{"formula": "Si5C3SnGe", "sg": "Cm, #8", "xc": "OFR2", "remark": "doubtful: the cell and its end members may not have kept one structure", "energy of mixing from Si5C3Ge2 and Si5C3Sn2 in the Imm2 structure [meV/atom]": 11.65}